First-principles data

dissociation of adsorbed Rh(CH₃C(O)CHC(CH₂)O)(CO)₂ into adsorbed Rh(CO)₂ and adsorbed CH₃C(O)CHC(CH₂)O on Rh(111)
functional: rev-vdW-DF2
remark: DFT didn't follow the whole path
Rh-O distance in the transition state (breaking bond): 2.11 Å
magnitude of the transition state's imaginary frequency (rigid slab): 80 cm-1
net Bader charge on the adsorbate in the transition state: -0.58 e
zero-point correction to the forward barrier: -0.05 eV